Compound, System, Method, Remark, "Initial-state Mg 2p BE shift vs. the perfect crystal (avg. of 4 atoms, 2.4 Å from defect center) [eV]", "Mg 2p binding energy shift from the defect-free crystal in the initial-state approximation, for one atom 3.2 Å from the defect centre (lower value of 2 site types at this distance) [eV]", "Magnesium 2p initial-state chemical shift in binding energy, referenced to the perfect lattice and averaged over the 3 atoms in the higher-valued of 2 distinct sets lying 3.2 Å from the centre of the defect [eV]"
MgO, "(Va_O–Sc_Mg) defect complex, defect charge of +1", DFT-r2SCAN, "such values missed their lab check, which had only other elements; the frozen core may make Mg's shifts 10 to 20% too large", 0.43, 0.39, 0.47